Calculated properties

Positive charge carriers (holes) in Cu₂CdGeTe₂Se₂ (space group C2) was studied in r²SCAN+SOC (remark: The undoped crystal's own electrons and holes change the coefficient by 10 μV/K or more up to 10¹⁸ per cm³ at 300 K, up to 10¹⁹ at 600 K and up to 10²⁰ at 900 K, and the second set's often at heavier doping and lower temperature too. Those values, of which some even have their sign reversed, hang on the gap, and on giving electrons and holes the same relaxation time. r2SCAN usually makes a gap too narrow. HSE06 gives these bands a gap of 0.69 eV), where its Seebeck coefficient at 300 K (doping 1e+18 per cm³) equals 318 μV/K, its Seebeck coefficient at 300 K (doping 1e+19 per cm³) equals 239 μV/K, its Seebeck coefficient at 300 K (doping 1e+20 per cm³) equals 108 μV/K and its Seebeck coefficient at 300 K (doping 1e+21 per cm³) equals 48 μV/K.